DFT results

Within HSE06 ΔSCF on r²SCAN+rVV10 geometries, a surface Y atom (bonded to 5 O, and to F of the adsorbate; 1.5 Å below the adsorbate-free surface's top heavy atom) beside reacted hexafluoroacetylacetone (enol) (split into C5HF6O2 (on Y) and H (on O)) on Y₂O₃(111) (bixbyite, fluorinated, bridging F at 3.1 nm⁻²) (coverage 0.52 per nm²) (remark: its lab check passed, but had no case like this; its calibration, in a metal, may not carry over; other products may be lower; less sure for a transition metal in a compound) is found to have an Y 3d5/2 BE (vs. E_vac of the adsorbate-free surface, one-point calibration to experiment) of 161.47 eV.